Calculated properties

r2SCAN meta-GGA run on cadmium gold phosphide CdAuP (space group P6_3/mmc, #194) finished: density of states within about 0.2 eV of the Fermi level = 0.286 states/eV per atom
MACE-MPA-0 (machine-learned potential) run on calcium tantalum oxide Ca2Ta3O8 (space group C2/m, #12) finished: volume = 13.4 Å³/atom
PBEsol+DMFT run on intermetallic CrMnRh4Al2 (space group P4/mmm, #123) finished: largest lasting moment of a d shell in the paramagnet = 3.901 μB, largest instantaneous moment of a d shell = 4.016 μB
MS0 run on Ni3Pt4Cu (space group P4/mmm) finished: density of states within about 0.2 eV of the Fermi level = 0.661 states/eV per atom, spin polarisation near the Fermi level = -43.65 %, largest spin moment on one atom = 1.120 μB
DFT-LDA run on cesium vanadium fluoride CsVF6 (space group F-43m, #216) finished: formation energy = -3.24 eV/atom
r2SCAN meta-GGA run on intermetallic Mn3Co4Sn (space group P4/mmm, #123) finished: density = 8.680 g/cm³, mean distance to the nearest neighbour = 2.495 Å, lattice constant a = 5.796 Å, lattice constant c = 2.957 Å, mean distance from the Sn site to its 8 nearest neighbours = 2.592 Å
DFT (PBEsol) run on Pd7Si (space group Fm-3m) finished: density of states within about 0.2 eV of the Fermi level = 1.261 states/eV per atom
r2SCAN meta-GGA run on Pb3Se4 (space group C2/m), on the lattice of Sn3Se4 finished: mean distance to the nearest neighbour = 2.853 Å, mean distance from the Pb site to its 6 nearest neighbours = 2.928 Å